Calculated properties

| compound | space group | system | functional | result |
|---|---|---|---|---|
| Sn₂CGe (11-20) | R3m | film thickness 5.8 Å | DFT-LDA | average distance from each atom to its closest neighbor 2.167 Å; height difference between the highest and lowest nuclei in the film 4.978 Å; shortest interatomic contact 1.426 Å |
| MnP | - | (001)-oriented slab, approx. thickness 9 Å, B instead of the outermost P | GGA-PBEsol | average distance from each atom to its closest neighbor 2.116 Å; thickness d from the bottommost to the topmost atom 6.791 Å; nearest-neighbor distance between a substituted site and the rest of the film 1.999 Å |
| HfZrS₂Se₂ | C2/m | free-standing 2D crystal, 1 monolayer | PBE+D3(BJ) | average distance from each atom to its closest neighbor 2.595 Å; thickness d from the bottommost to the topmost atom 3.264 Å; lattice parameter along the a axis 3.684 Å; b-axis length 6.373 Å |
| AgCuIn₄ (100) | I422 | film thickness 10.3 Å | GGA-PBE | average distance from each atom to its closest neighbor 2.778 Å; height difference between the highest and lowest nuclei in the film 8.811 Å; shortest interatomic contact 2.736 Å |
| In₃PAs₂ (11-20) | P3m1 | film thickness 6.4 Å | GGA-PBEsol | average distance from each atom to its closest neighbor 2.581 Å; height difference between the highest and lowest nuclei in the film 4.842 Å; shortest interatomic contact 2.515 Å |
| InGaSb2 | P3m1 | (11-20) surface, 6.8 Å film | GGA-PBE | average distance from each atom to its closest neighbor 2.729 Å; height difference between the highest and lowest nuclei in the film 5.181 Å; shortest interatomic contact 2.661 Å |
| Co₂GeSi (001) | P2₁ | film thickness 13.5 Å | r²SCAN | average distance from each atom to its closest neighbor 2.289 Å; height difference between the highest and lowest nuclei in the film 12.77 Å; shortest interatomic contact 2.203 Å |
| Cd2AsBr | R3m | sheet, 2 layers | PBE+D3(BJ) | average distance from each atom to its closest neighbor 2.647 Å; thickness d from the bottommost to the topmost atom 11.00 Å; average interlayer spacing 7.138 Å |
| GeSiO4 | P21 | (001) surface, 7.1 Å film | GGA-PBE | average distance from each atom to its closest neighbor 1.649 Å; height difference between the highest and lowest nuclei in the film 6.791 Å; shortest interatomic contact 1.637 Å |
| InGaSe₂ | P-3m1 | free-standing 2D crystal, number of layers: 3 | PBE+D3(BJ) | average distance from each atom to its closest neighbor 2.573 Å; thickness d from the bottommost to the topmost atom 21.54 Å; average interlayer spacing 8.207 Å |
| wurtzite HgSe (11-20) | P6₃mc | film thickness 8.7 Å | GGA-PBEsol | average distance from each atom to its closest neighbor 2.591 Å; height difference between the highest and lowest nuclei in the film 6.918 Å; shortest interatomic contact 2.591 Å |
| HfPtS₄ | P2/m | free-standing 2D crystal, 1 monolayer | PBE+D3(BJ) | average distance from each atom to its closest neighbor 2.443 Å; thickness d from the bottommost to the topmost atom 2.974 Å; lattice parameter along the a axis 3.578 Å; b-axis length 5.879 Å |
| bcc Fe | Im-3m | (001) surface, 4.2 Å film | GGA-PBEsol | average distance from each atom to its closest neighbor 2.408 Å; height difference between the highest and lowest nuclei in the film 2.766 Å; shortest interatomic contact 2.408 Å |
| Al₂NP (11-20) | R3m | film thickness 6.9 Å | GGA-PBE | average distance from each atom to its closest neighbor 1.979 Å; height difference between the highest and lowest nuclei in the film 6.341 Å; shortest interatomic contact 1.827 Å |
| Mo3Se5Te | Cm | sheet, 2 layers | r2SCAN+D3(BJ) | average distance from each atom to its closest neighbor 2.546 Å; thickness d from the bottommost to the topmost atom 10.22 Å; average interlayer spacing 6.662 Å |
| Ge4H | - | sheet, with Br for the outermost H | GGA-PBEsol | average distance from each atom to its closest neighbor 2.401 Å; thickness d from the bottommost to the topmost atom 15.26 Å; nearest-neighbor distance between a substituted site and the rest of the film 2.319 Å |
| CdSnSb₂ (11-20) | P3m1 | film thickness 6.9 Å | GGA-PBEsol | average distance from each atom to its closest neighbor 2.788 Å; height difference between the highest and lowest nuclei in the film 5.238 Å; shortest interatomic contact 2.744 Å |
| ScAg₂Al (110) | Fm-3m | film thickness 9.2 Å | GGA-PBEsol | average distance from each atom to its closest neighbor 2.772 Å; height difference between the highest and lowest nuclei in the film 7.103 Å; shortest interatomic contact 2.739 Å |
| chalcopyrite CuInTe₂ (110) | - | film thickness 8.9 Å | r²SCAN | average distance from each atom to its closest neighbor 2.597 Å; height difference between the highest and lowest nuclei in the film 7.059 Å; shortest interatomic contact 2.497 Å |
| CuPt-ordered Ga2PAs | R3m | (11-20) surface, 8.0 Å film | GGA-PBE | average distance from each atom to its closest neighbor 2.388 Å; height difference between the highest and lowest nuclei in the film 6.663 Å; shortest interatomic contact 2.351 Å |
| gamma-TiCu (101) | P4/nmm | film thickness 16.6 Å | GGA-PBE | average distance from each atom to its closest neighbor 2.589 Å; height difference between the highest and lowest nuclei in the film 15.62 Å; shortest interatomic contact 2.490 Å |
| NbVC (11-20) | P3m1 | film thickness 4.5 Å | GGA-PBE | average distance from each atom to its closest neighbor 2.024 Å; height difference between the highest and lowest nuclei in the film 2.984 Å; shortest interatomic contact 1.972 Å |
| wurtzite CuCl (10-10) | P6₃mc | film thickness 6.6 Å | GGA-PBE | average distance from each atom to its closest neighbor 2.271 Å; height difference between the highest and lowest nuclei in the film 3.854 Å; shortest interatomic contact 2.225 Å |
| MnAu₄ (110) | I4/m | film thickness 9.1 Å | GGA-PBEsol | average distance from each atom to its closest neighbor 2.741 Å; height difference between the highest and lowest nuclei in the film 7.890 Å; shortest interatomic contact 2.690 Å |
| wurtzite InP | P63mc | (10-10) surface, 7.1 Å film | DFT-LDA | average distance from each atom to its closest neighbor 2.468 Å; height difference between the highest and lowest nuclei in the film 5.300 Å; shortest interatomic contact 2.431 Å |
| TiSi (100) | Cmmm | film thickness 5.4 Å | GGA-PBEsol | average distance from each atom to its closest neighbor 2.641 Å; height difference between the highest and lowest nuclei in the film 3.693 Å; shortest interatomic contact 2.634 Å |
| CoNi₂Si₆ (10-10) | P-3m1 | film thickness 6.6 Å | GGA-PBE | average distance from each atom to its closest neighbor 2.299 Å; height difference between the highest and lowest nuclei in the film 5.417 Å; shortest interatomic contact 2.252 Å |
| Fe₂CoMn (110) | P4/mmm | film thickness 3.9 Å | GGA-PBEsol | average distance from each atom to its closest neighbor 2.352 Å; height difference between the highest and lowest nuclei in the film 2.045 Å; shortest interatomic contact 2.320 Å |
| SnSi2CGe2 | Imm2 | (100) surface, 5.4 Å film | GGA-PBEsol | average distance from each atom to its closest neighbor 2.169 Å; height difference between the highest and lowest nuclei in the film 4.813 Å; shortest interatomic contact 1.416 Å |
| CsRbClI (11-20) | R3m | film thickness 10.2 Å | GGA-PBE | average distance from each atom to its closest neighbor 3.378 Å; height difference between the highest and lowest nuclei in the film 8.145 Å; shortest interatomic contact 3.231 Å |
| Hf₂S (10-10) | P6₃/mmc | film thickness 11.7 Å | GGA-PBE | average distance from each atom to its closest neighbor 2.586 Å; height difference between the highest and lowest nuclei in the film 10.51 Å; shortest interatomic contact 2.524 Å |
| tetragonal HfO₂ (100) | - | film thickness 5.3 Å | GGA-PBEsol | average distance from each atom to its closest neighbor 2.064 Å; height difference between the highest and lowest nuclei in the film 3.693 Å; shortest interatomic contact 2.026 Å |